We ran ωB97M-V/SMD//B3LYP-D4 with 12 explicit outer waters plus a DLPNO-CCSD(T) correction found without them on the aqueous equilibrium [Ge(H2PO4)(OH)3(H2O)] + H3PO4 ⇌ [Ge(H2PO4)2(OH)2(H2O)] + H2O (ligand, in any protonation state: phosphate) (remark: not checked against measurements, and ωB97M-V/SMD's mean absolute error on binding constants is 1.8 log units; a species may have a lower form) and found that its log10 of the equilibrium constant at 25 °C is 1.3.
We ran rev-vdW-DF2 on C2H4 adsorbed on Si-terminated t-MoSi2(112) (remark: this method missed its lab check) and found that its adsorption energy (negative if bound) is -1.32 eV and its formation energy (against CH4(g) and H2(g)) is 1.04 eV.
When adsorbed CN on Al-terminated Al3Ti(110) is calculated with optB88-vdW//rev-vdW-DF2 (remark: the same calculation in rev-vdW-DF2 missed its lab check), the formation energy (against CH4(g), NH3(g) and H2(g)) is 1.86 eV.
When the gas-phase dissociation SiEt(OMe)3 → Si(OMe)3 + C2H5 is calculated with ωB97M-V//ωB97X-D3(BJ) (remark: not checked against measurements), the bond dissociation energy at 0 K is 4.04 eV.
When the aqueous cleavage of the Si-O bond of Si(OH)2-O in the ring Si(OH)2O(Si(OH)2O) (a cluster model of strained SiO2) by HF2⁻ (3 further explicit waters, etchant at 1 mol/L, associative path) is calculated with r²SCAN-D4/SMD//B3LYP-D4 (remark: this method missed its lab check), the Gibbs energy barrier at 25 °C (largest rise from the reactants or any minimum reached first) is 18.5 kJ/mol and the log10 of the Eyring rate per bond in s⁻¹ (25 °C, 1 mol/L of etchant) is 9.6.
When the reaction CHO2* + H2 → HCOOH + H* at a full inhibitor layer of HCOOH (bound by HCOOH + OH* → CHO2* + H2O; 4.1 per nm²) on amorphous SiO2 film surface with an areal OH density of 4.1/nm² (1.45 nm² cell, gas at 10 Pa) is calculated with transition-state theory on optB88-vdW//r²SCAN+rVV10 (remark: r2SCAN+rVV10 missed its lab check on layers' densities and losses; one patch of a glass that a learned potential made; the slab has a lower form), the Arrhenius activation energy of the reaction from the adsorbed state (250 °C) is 1.27 eV, the log10 of the rate constant of the reaction from the adsorbed state in s⁻¹ (250 °C) is -2.8, the log10 of the reverse rate constant in s⁻¹ (250 °C) is 5.1, the Arrhenius activation energy of desorption of the gaseous product (250 °C) is 0.46 eV, the log10 of the rate constant of desorption of the gaseous product in s⁻¹ (250 °C) is 11.2 and the log10 of the reaction probability per collision (250 °C) is -15.2.
When the surface step CH3Cl(ads) → CH3(ads) + Cl(ads) on CsCl-structured RuSi(110) with mixed Ru/Si termination is calculated with optB88-vdW//rev-vdW-DF2 (remark: the same calculation in rev-vdW-DF2 missed its lab check), the activation barrier from the adsorbed reactant is 1.16 eV and the energy of the transition state relative to the gas-phase reactant is 0.67 eV.
We ran HSE06 on r²SCAN geometries on an H atom (neighbours Zn at 1.70 Å (which has 3 O), In at 2.15 Å (5 O), In at 2.24 Å (5 O); nearest O at 2.68 and 2.70 Å) at an O vacancy holding two H (charge +2; as one H on metal and a hydroxyl; the missing O was bonded to 3 In and 1 Zn; nearest metals Zn at 1.9 Å, In at 2.2 Å, In at 2.2 Å, In at 2.7 Å and Zn at 3.3 Å) in amorphous In-Zn oxide (In:Zn = 1:1) (remark: such values missed their lab check, which had only other elements; a learned potential made the glass; the structure isn't a minimum in HSE06) and found that its quadrupole coupling C_Q of ²H is 0.038 MHz and its field-gradient asymmetry η is 0.51.
When a free-standing 1.86 nm thick (111) film of Cu [Fm-3m] (9 atomic layers) is calculated with RPBE on rescaled r²SCAN geometries (remark: this method missed its lab check on elements' work functions), the work function is 4.56 eV.
When an O atom (bonded to 2 Ga and 2 Zn at 1.83 to 2.21 Å) in a-InGaZnO (In:Ga:Zn = 1:3:6) (defect-free, quenched sample 2) is calculated with HSE06 on r²SCAN geometries (remark: such values missed their lab check; a learned potential made the glass), the quadrupole coupling C_Q of ¹⁷O is -3.18 MHz.
We ran transition-state theory on rev-vdW-DF2//r²SCAN+rVV10 on dicarbonyl(cyclopentadienyl)(ethyl)ruthenium adsorbed on a full inhibitor layer of acetylacetone (enol) (bound by Hacac + NH2* → C5H7O2* + NH3; 3.4 per nm²) on amorphous Si3N4 with 4.3 NH2 and 4.3 NH per nm² (1.16 nm² cell) (remark: not checked against measurements; one patch of a glass that a learned potential made; the slab has a lower form; with estimated vibrations) and found that its log10 of the rate constant of molecular desorption in s⁻¹ (150 °C) is 12.3.
We ran r2SCAN on an O atom (bonded to 1 In, 1 Ga and 1 Zn; to 2 In, 1 Ga and 1 Zn without the defect; 1.84 Å from the defect) at interstitial H (charge -1; as a hydroxyl; nearest metals Zn at 2.3 Å, Ga at 2.3 Å, In at 2.5 Å, Ga at 2.8 Å and In at 2.8 Å) in amorphous InGaZnO4 (cooled at 3 K/ps) (remark: not checked against measurements; a learned potential made the glass; it may ionize in a larger cell; metals trap two of the electrons, and in HSE06 such forms are almost never as stable as charge +1; without the cell's charged background, about 0.2 eV higher per unit of positive charge; with the core hole its sign may differ) and found that its initial-state O 1s binding-energy shift (relative to its element's mean in the defect-free film) is -0.19 eV and its initial-state O 1s binding-energy shift (relative to the same atom without the defect) is -0.26 eV.
When a Zn atom (bonded to 4 O; to 5 O without the defect; 2.11 Å from the defect) at an O vacancy (charge 0; the missing O was bonded to 2 In and 2 Zn; nearest metals In at 1.7 Å, Zn at 2.1 Å, In at 2.2 Å, Zn at 2.6 Å and Ga at 3.2 Å) in a-InGaZnO (In:Ga:Zn = 3:1:1) is calculated with LAK on r²SCAN geometries (remark: such values missed their lab check; a learned potential made the glass), the quadrupole coupling C_Q of ⁶⁷Zn is 35.3 MHz.
When MoO2Cl2 adsorbed on a full inhibitor layer of ethanol (bound by EtOH → C2H5O* + ½ H2; 5.4 per nm²) on clean Co(0001) surface (1.47 nm² cell) is calculated with transition-state theory on rev-vdW-DF2//r²SCAN+rVV10 (remark: not checked against measurements; it binds more strongly between the inhibitors; rates may be too high at low temperature; the adsorbed precursor is ionized, so this holds only at about one per cell; with estimated vibrations), the Arrhenius activation energy of molecular desorption (400 °C) is 0.54 eV, the log10 of the rate constant of molecular desorption in s⁻¹ (250 °C) is 11.2, the log10 of the rate constant of molecular desorption in s⁻¹ (400 °C) is 12.4 and the log10 of the rate constant of molecular desorption in s⁻¹ (550 °C) is 13.1.
When C on O's site in rutile SnO2 [P42/mnm] (charge +4, atom: C with 3 O at 1.43 to 1.45 Å and 1 Sn at 2.35 Å, part of the defect) is calculated with PBEsol ΔSCF on r²SCAN geometries (remark: such values missed their lab check; metastable, as the same atoms form a lower defect; a lower, rearranged state exists), the core-level C 1s binding-energy shift (relative to C on O's site at charge +2) is 1.41 eV.
When an O atom (bonded to 3 In at 2.06 to 2.13 Å; 3.1 Å from the defect's centre; 2.8 Å into the amorphous In2O3 from the interface) at an O vacancy with added NH (charge 0; 1.0 Å into the amorphous In2O3 from the interface) in a stack of amorphous HfO2 on amorphous In2O3 is calculated with r²SCAN ΔSCF on HSE06 geometries (remark: atoms' shifts narrowly missed their lab check; one small model of the interface), the core-level O 1s binding-energy shift (relative to the mean line inside the amorphous In2O3 without the defect) is 0.06 eV.
When an unsaturated bond on a Si atom bonded to three O atoms, close to the interface of SiO2 on Si0.75Ge0.25(001) strained to match Si (3.6 Å into the amorphous SiO2 from interface 2, total charge 0, reaction: Si• + HCl → Si-Cl + H) is calculated with r2SCAN (remark: one path at one site in one model; the released atom ends up bonded, not free; an end point may not be fully relaxed; not checked against measurements), the energy of the final state relative to the neutral dangling bond alone and HCl in the gas is -1.62 eV and the reaction energy from separated reactants to separated products is -0.43 eV.
We ran ωB97M-V//ωB97X-D3(BJ) on the gas-phase dissociation Zr(NMe2)(OH)3⁺ → Zr(NMe2)(OH)2⁺ + OH (remark: not checked against measurements) and found that its dissociation energy at 0 K is 3.87 eV.
We ran ωB97M-V/SMD//B3LYP-D4 on the second intermediate in the aqueous cleavage of the Si-N bond of SiH(NH2)2-NHSiH3 (a cluster model of hydrogen-rich nitride or polysilazane) by HF with H3O⁺ (3 further explicit waters, etchant at 1 mol/L, its parts already together, associative path; at this point: adduct) and found that its Si-N Wiberg bond order (bond to the leaving group) is 0.64, its intrinsic atomic orbital charge on the central Si is 1.54 e and its intrinsic atomic orbital charge on the leaving N is -1.17 e.
When Cl(ads) on bare GaSb(110), atomic adsorption (coverage 0.63 per nm²) is calculated with r²SCAN+rVV10 (remark: a self-trapped state could be lower; the gap nearly closes, so it's sensitive to the cell and method), the nonlocal dispersion term of the adsorption energy is -0.11 eV, the zero-point energy change on adsorption is 0.03 eV and the highest harmonic wavenumber of the adsorbate is 340 cm-1.
We ran r²SCAN+rVV10 on polar orthorhombic (Pca21) ZrO2 with Zn on 6.25% of the cation sites and compensating vacancies on 3.12% of the O sites (stress-free, one quasi-random Zr30Zn2O62 cell, uniform polarization reversal through the tetragonal structure) (remark: not checked against measurements) and found that its switching barrier is 12.0 meV per formula unit, its energy of the reversed state relative to the start, with the dopants left in place is 1.0 meV per formula unit and its spontaneous polarization (half the charge switched along c) is 44.4 μC/cm².
We ran optB88-vdW//rev-vdW-DF2 on CH3CCH(ads) → CH2CCH(ads) + H(ads) on the Rh(211) surface (remark: the same calculation in rev-vdW-DF2 missed its lab check) and found that its activation barrier from the adsorbed reactant is 0.66 eV and its energy of the transition state relative to the gas-phase reactant is -2.29 eV.
When interstitial Ru in bixbyite In2O3 [Ia-3] is calculated with DD-RSH-CAM (remark: a lower state may be missing; this method missed its lab check on levels), the emission width at 300 K (electron capture at charge +4) is 0.62 eV.
We ran transition-state theory on RPBE with PBEsol's prefactor on one Mo adatom on Mo(110) with substitutional Cr at x = 0.25 in the first atomic layer (remark: not checked against measurements; the added element's arrangement is assumed; the prefactor is assumed, and may be tenfold off) and found that its rate per path of exchange with a surface atom (25 °C) is 2.1e-19 s⁻¹, its rate per path of exchange with a surface atom (100 °C) is 3.6e-13 s⁻¹, its rate per path of exchange with a surface atom (250 °C) is 4.5e-06 s⁻¹ and its rate per path of exchange with a surface atom (400 °C) is 0.038 s⁻¹.
We ran PBEsol on monoclinic (P21/c) HfO2 with B on 12.5% of the cation sites and compensating vacancies on 3.12% of the O sites (stress-free, one quasi-random Hf28B4O62 cell) (remark: not checked against measurements) and found that its shortest edge of the pseudocubic cell is 5.109 Å, its middle edge of the pseudocubic cell is 5.132 Å and its longest edge of the pseudocubic cell is 5.265 Å.
When the etch step Cl2(g) → Cl (on a further Si) + Cl (on the site's own Si and its neighbour Si), with the surface's Si-Si (the named bond) parted (the first reaction of Cl2 near the Si-Si dimer bond of (*Si)2(*SiH)SiCl) on Si(100)-(2×1), with one H on each dimer atom (1.18 nm² cell) is calculated with r²SCAN+rVV10, the zero-point correction to the activation barrier (from the adsorbed state) is -0.02 eV, the zero-point correction to the transition-state energy (relative to the separated reactants) is 0.00 eV, the zero-point correction to the adsorption energy before reaction is 0.02 eV and the zero-point correction to the reaction energy (from the separated reactants to the product) is 0.04 eV.
We ran B2GP-PLYP-D3(BJ)//ωB97X-D3(BJ) on ZrH2F → ZrHF + H (gas phase) (remark: not checked against measurements) and found that its bond dissociation energy at 0 K is 3.11 eV.
We ran r2SCAN on wz-AlN containing Mg and Hf at overall cation-site fractions of 12.5% and 12.5%, with the dopants filling consecutive (0001) cation layers in turn (stress-free, Al36Mg6Hf6N48 cell) (remark: the same calculation in r2SCAN+rVV10 missed its lab check) and found that its optical permittivity perpendicular to c is 4.69 and its optical permittivity along c is 4.75.
When the gas-phase dissociative ionization e⁻ + InMe2(nPr) → InMe2⁺ + nPr + 2 e⁻ is calculated with r²SCAN-D4//ωB97X-D3(BJ) (remark: not checked against measurements), the thermochemical threshold energy at 0 K is 8.12 eV.
When the point defect C_i in alpha-Al2O3 (charge +4, no free-carrier scattering, 1e20 defects/cm³, averaged over directions) is calculated with PBEsol (partly with r²SCAN force constants) + T-matrix and Boltzmann transport (remark: the same calculation in r2SCAN missed its lab check on dopants that give free carriers; the defect's scattering is probably a little low), the lattice thermal conductivity at 300 K (with only the defect's force-constant change, as if it had no mass) is 27.5 W/(m K).
We ran HSE06 on the point defect Ba_W in tungstenite (S2W) [P63/mmc] (with the pure elements as reservoirs) (remark: not converged with the cell's size; a hybrid suits this metal reservoir poorly; not checked against measurements) and found that its formation energy with Fermi level in mid gap is 5.78 eV, its most stable charge with Fermi level in mid gap is -1 e, its formation energy with Fermi level at valence band top (charge 0) is 6.24 eV, its formation energy with Fermi level at valence band top (charge -1) is 6.58 eV and its formation energy with Fermi level at valence band top (charge -2) is 7.75 eV.
When B on Si's site next to B on Si's site in 4H-SiC [P63mc] (4H polytype, charge -1, spin 1/2, on the hexagonal site of Si and the hexagonal site of Si, about C1 symmetry, nucleus: B with 3 C at 1.65 to 1.66 Å, part of the defect, 2.5 Å from the atom with the most spin) is calculated with HSE06 (remark: in a test radical the isotropic part was over 25% off the all-electron value), the isotropic ¹¹B hyperfine coupling a is -3.70 MHz and the axial ¹¹B hyperfine coupling b (A∥ = a + 2b) is 3.18 MHz.